Computed values

[r²SCAN+rVV10] adsorbed manganese cluster of 2 atoms on clean ZrN(100), energetically preferred flat adsorption geometry: closest Mn···Mn contact within the cluster = 2.85 Å, minimum distance to surface N atoms = 2.05 Å, net Bader charge of the cluster = -0.16 e, Hirshfeld-partitioned net spin moment on the supported cluster = 9.2 μ_B, adhesion energy relative to the free cluster frozen in its supported geometry (positive = bound) = 4.32 eV